{"formula": "orthorhombic Zr3SnO", "sg": "Cmcm", "xc": "r2SCAN", "cell volume per atom [Å3/atom]": 18.2}